Simulation summary

Compound & Symmetry & System & Method & Remark & Result \\
\hline
SnLa2MgO6 & R-3, No. 148 & +0.8% axial strain in the [0001] direction & DFT (PBEsol) & - & strain energy 0.504 meV per atom; uniaxial tensile stress (negative in compression) 1.575 GPa \\
cadmium sulfide (CdS) & P4_2/mnm, No. 136 & -1.2% axial strain in the [110] direction & r2SCAN+D4 & - & strain energy 0.465 meV per atom; uniaxial tensile stress (negative in compression) -0.468 GPa \\
Zn2Li2RbCsO4 & C222, No. 21 & -1% axial strain in the [001] direction & r2SCAN+D3(BJ)-ATM & - & strain energy 0.547 meV per atom; uniaxial tensile stress (negative in compression) -1.214 GPa \\
Pb2Au2LiNaTe4 & P2, No. 3 & -1% axial strain in the [100] direction & DFT (PBEsol) & - & strain energy 0.235 meV per atom; uniaxial tensile stress (negative in compression) -0.255 GPa \\
HgNa2SiS4 & I-42m, No. 121 & -3% axial strain in the [110] direction & PET-OMAD-S (machine-learned potential) & - & strain energy 4.115 meV per atom; uniaxial tensile stress (negative in compression) -1.855 GPa \\
Mg3Zn2Se5 & I-4m2 & +3% uniaxial strain along [110] & r2SCAN+D3(BJ) & - & strain energy 2.480 meV per atom; uniaxial tensile stress (negative in compression) 1.138 GPa \\
B2 AlPd & Pm-3m, No. 221 & under biaxial strain of +2.4% in the (001) plane & DFT-LDA & doubtful: the k-mesh, or the interpolation on it, may be too coarse & strain energy 5.637 meV per atom; mean in-plane stress (negative in compression) 3.688 GPa \\
KRb2CsS2 & P-4m2, No. 115 & +2.4% axial strain in the [100] direction & PBEsol+D3(BJ) & - & strain energy 1.205 meV per atom; uniaxial tensile stress (negative in compression) 0.454 GPa \\
YScAg4 & C2/m & +1.5% biaxial strain in the (010) plane & SevenNet-0 (machine-learned potential) & - & strain energy 1.932 meV per atom; mean in-plane stress (negative in compression) 0.976 GPa \\
VRhZn & P4/nmm & -3% biaxial strain in the (001) plane, other dimensions held & optB88-vdW & - & strain energy 33.56 meV per atom; mean in-plane stress (negative in compression) -13.93 GPa \\
InCl & Cmcm & +0.75% biaxial strain in the (001) plane & DFT (PBEsol) & - & strain energy 0.185 meV per atom; mean in-plane stress (negative in compression) 0.141 GPa \\
BiTeS & C2/m, No. 12 & +3.6% strain along the [010] axis, no transverse cell relaxation & DFT-LDA & doubtful & strain energy 6.881 meV per atom \\
ordered Mg0.5Zn0.5O & P3m1, No. 156 & under biaxial strain of +2% in the (0001) plane & rigid-ion Morse (force field) & - & strain energy 3.564 meV per atom; mean in-plane stress (negative in compression) 2.019 GPa \\
Cs2K2Mg4SbAs3 & I4mm & +1.5% biaxial strain in the (001) plane, other dimensions held & mBEEF & - & strain energy 2.704 meV per atom; mean in-plane stress (negative in compression) 0.948 GPa \\
scheelite-type lutetium orthovanadate & I4_1/a, No. 88 & +2.4% biaxial strain in (110), no Poisson relaxation & DFT (r2SCAN) & - & strain energy 14.10 meV per atom; mean in-plane stress (negative in compression) 7.838 GPa \\
CuSi2P3 & Imm2, No. 44 & under biaxial strain of -1% in the (100) plane & DFT (r2SCAN) & - & strain energy 2.621 meV per atom; mean in-plane stress (negative in compression) -2.256 GPa \\
ordered Sr0.5Ca0.5O & I4_1/amd, No. 141 & -1.5% axial strain in the [110] direction & rigid-ion Morse (force field) & - & strain energy 1.163 meV per atom; uniaxial tensile stress (negative in compression) -1.612 GPa \\
Na2K3RbAs2 & P3m1, No. 156 & -1% axial strain in the [11-20] direction & PET-OMat-S (machine-learned potential) & - & strain energy 0.260 meV per atom; uniaxial tensile stress (negative in compression) -0.250 GPa \\
Li3MoO3F3 & R3 & +2% biaxial strain in the (0001) plane, other dimensions held & r2SCAN+SOC & - & strain energy 3.975 meV per atom; mean in-plane stress (negative in compression) 2.977 GPa \\
InBPSb & R3m, No. 160 & -1% axial strain in the [0001] direction & MACE-MPA-0+D3(BJ) (machine-learned potential) & - & strain energy 0.849 meV per atom; uniaxial tensile stress (negative in compression) -1.237 GPa \\
InAl3Ga3P4Sb3 & Cm & -3% biaxial strain in the (001) plane & DFT (PBEsol) & - & strain energy 16.89 meV per atom; mean in-plane stress (negative in compression) -3.819 GPa \\
fluorite ceria & - & -0.75% axial strain in the [001] direction & SOGGA & - & strain energy 0.794 meV per atom; uniaxial tensile stress (negative in compression) -2.335 GPa \\
In4N2PAs & I-4, No. 82 & under biaxial strain of +3% in the (001) plane & vdW-DF2 & - & strain energy 9.777 meV per atom; mean in-plane stress (negative in compression) 2.257 GPa \\
AcCsF4 & P4/mmm, No. 123 & +1% axial strain in the [001] direction & PBEsol+SOC & - & strain energy 0.419 meV per atom; uniaxial tensile stress (negative in compression) 0.653 GPa \\